Calculated properties

| formula | space group | theory | remark | excess enthalpy over a mechanical mixture of P-62m Ti3Cu2In3 and P-62m Ti3Cu2Pb3 [meV per atom] |
|---|---|---|---|---|
| Ti-Cu-In-Pb compound Ti6Cu4InPb5 | Amm2, No. 38 | DFT-PBEsol | doubtful: the cell and its end members may not have kept one structure | 1.089 |